Computed values

GeSi2 (P-3m1, No. 164), under biaxial strain of +1% in the (0001) plane by HSE06@PBE → calculated band gap 1.0 eV